DFT results

| Crystal | Space group | Case | Theory | Remark | Result |
|---|---|---|---|---|---|
| PdNiMgSrSi2 | Cm | - | PBEsol | - | DOS near EF (about ±0.4 eV) 0.450 states/eV per atom; relative energy vs. P2/m ordering 13.70 meV/atom |
| Al2TaC2 | C2/m | Immm order | vdW-DF-cx | - | DOS near EF (about ±0.4 eV) 0.424 states/eV per atom |
| MnAg2Ga | P4/mmm | on the lattice of MnCu2Ga | PBEsol | - | DOS near EF (about ±0.4 eV) 0.372 states/eV per atom; largest single-site spin moment (m_max) 2.740 Bohr magnetons |
| Ni6PdGe4 | P3m1 | - | r2SCAN-L | - | DOS near EF (about ±0.4 eV) 0.571 states/eV per atom |
| Mn4Ca4P4CN3 | I4mm | - | LDA | - | DOS near EF (about ±0.4 eV) 0.496 states/eV per atom; spin polarisation of the electronic states near the Fermi level -8.57 %; largest single-site spin moment (m_max) 1.069 Bohr magnetons |
| AgAl5 | Pmma | - | rev-vdW-DF2 | - | DOS near EF (about ±0.4 eV) 0.355 states/eV per atom |
| In4MgLiSr6 | C2/m | under uniaxial strain of -0.5% in the [100] direction | r²SCAN | - | DOS near EF (about ±0.4 eV) 0.669 states/eV per atom |
| Al3NiY | Pnma | - | rVV10 | - | DOS near EF (about ±0.4 eV) 0.454 states/eV per atom |
| Pt2Ta2HfS10 | C2/m | +4.5% (001) biaxial strain | rev-vdW-DF2 | - | DOS near EF (about ±0.4 eV) 0.330 states/eV per atom; total energy per atom referenced to zero strain 19.28 meV/atom; ⟨σ∥⟩ (tension positive) 3.280 GPa |
| GaFeMo | Imm2 | up-up-down spin configuration | mBEEF | - | DOS near EF (about ±0.4 eV) 0.508 states/eV per atom; spin polarisation of the electronic states near the Fermi level 0.30 %; largest single-site spin moment (m_max) 1.733 Bohr magnetons |
| Pb4Mn | Fmmm | - | MVS | not the ground state | DOS near EF (about ±0.4 eV) 0.531 states/eV per atom; largest single-site spin moment (m_max) 3.876 Bohr magnetons |
| FeCoB2 | P21/m | P21/m order with 40% unlike pairs | r²SCAN | - | DOS near EF (about ±0.4 eV) 0.481 states/eV per atom; spin polarisation of the electronic states near the Fermi level -28.17 %; largest single-site spin moment (m_max) 1.461 Bohr magnetons |